Calculated properties

When surface-bound CH3C on the (211) facet of rhodium (1.07 nm² cell) is calculated with rev-vdW-DF2, the work function (9.4 per nm²) is 3.23 eV, the mean Bader charge per adsorbate (9.4 per nm²) is -0.27 e, the work function (11.2 per nm²) is 3.05 eV and the mean Bader charge per adsorbate (11.2 per nm²) is -0.26 e.

We ran r2SCAN+rVV10 on a fully strained (unrelaxed in-plane) epitaxial Zn layer on Rh(110) (3 monolayers) (remark: the slab's magnetism may be an artefact) and found that its work function is 4.08 eV, its shortest distance from the first layer to substrate Rh is 2.57 Å, its Bader charge per atom of the first layer is 0.30 e and its magnitude of the top layer's Hirshfeld spin moment per atom is 0.00 μB.

When an isolated 1.24 nm thick (100) slab of CoSi2 in Fm-3m, no. 225 (9 atomic layers, both faces Si-terminated) is calculated with r²SCAN (remark: this method missed its lab check on elements' work functions), the work function is 4.85 eV.

We ran RPBE on rescaled r2SCAN geometries on a freestanding [100]-oriented nanowire, 1.16 nm in diameter, of RhAl in Pm-3m, no. 221 (24 atoms per repeat, as Al12Rh12) (remark: this method missed its lab check on elements' work functions) and found that its work function is 4.26 eV.

We ran rev-vdW-DF2//r2SCAN+rVV10 on Br adsorbed on clean Cu(111), coverage 18.2 nm⁻² (0.66 nm² cell) (remark: a rebuilt layer, which a real surface needn't reach; r2SCAN+rVV10 missed its lab check on level shifts) and found that its work function is 6.00 eV and its change in work function from the unmodified surface is 0.94 eV.

When a free-standing 3.07 nm thick (111) film of Al3Sc in Pm-3m (13 atomic layers) is calculated with RPBE on rescaled r2SCAN geometries (remark: this method missed its lab check on elements' work functions), the work function is 4.19 eV.

We ran r2SCAN+rVV10 on H adsorbed on clean Pt(111), coverage 22.5 nm⁻² (0.80 nm² cell) (remark: a rebuilt layer, which a real surface needn't reach; r2SCAN+rVV10's magnetism here may be an artefact; this method missed its lab check on level shifts) and found that its work function is 4.92 eV and its change in work function from the unmodified surface is -0.87 eV.

When an adlayer of SiH on Si-terminated TiSi(210) (axes b < c < a) (0.97 nm² cell) is calculated with rev-vdW-DF2, the work function (14.4 per nm²) is 4.45 eV, the mean Bader charge per adsorbate (14.4 per nm²) is -0.19 e, the work function (15.4 per nm²) is 4.48 eV and the mean Bader charge per adsorbate (15.4 per nm²) is -0.18 e.

We ran rev-vdW-DF2 on an adlayer of NH2 on Al/Co-terminated CoAl(110) (0.91 nm² cell) and found that its work function (1.1 per nm²) is 4.56 eV, its mean Bader charge per adsorbate (1.1 per nm²) is -0.66 e, its work function (4.4 per nm²) is 3.58 eV, its mean Bader charge per adsorbate (4.4 per nm²) is -0.69 e, its work function (8.8 per nm²) is 2.68 eV and its mean Bader charge per adsorbate (8.8 per nm²) is -0.70 e.

When surface-bound (CH3)3CN on the (111) facet of molybdenum (1.55 nm² cell) is calculated with rev-vdW-DF2, the work function (4.5 per nm²) is 2.98 eV and the mean Bader charge per adsorbate (4.5 per nm²) is -0.91 e.

When an isolated 0.8 nm thick (0001) slab of MoP in P-6m2, no. 187 (5 atomic layers, both faces P-terminated) is calculated with RPBE on rescaled r2SCAN geometries (remark: this method missed its lab check on elements' work functions), the work function is 5.43 eV.

When surface-bound HCOO on the (211) facet of iridium (1.09 nm² cell) is calculated with rev-vdW-DF2, the work function (4.6 per nm²) is 4.18 eV, the mean Bader charge per adsorbate (4.6 per nm²) is -0.51 e, the work function (5.5 per nm²) is 4.04 eV, the mean Bader charge per adsorbate (5.5 per nm²) is -0.51 e, the work function (7.3 per nm²) is 4.29 eV and the mean Bader charge per adsorbate (7.3 per nm²) is -0.49 e.